Computed values

| compound | symmetry | system | method | remark | result |
|---|---|---|---|---|---|
| PbHfS3 | R3m | - | LDA (VWN) | doubtful: it includes the strain energy of another functional's geometry | total energy with respect to the Pm-3m structure -109.4 meV/atom |
| Ti4O5 | I4/m | biaxially strained by +2% in the (001) plane, cell otherwise fixed | PBEsol+DMFT | - | calculated band gap 0.0 eV |
| ZnAl4As4Te | R3m | - | r²SCAN | - | formation enthalpy -0.6 eV per atom |
| ordered Rb0.5Na2.5As | Immm | - | r²SCAN | - | volume 32 Å^3/atom |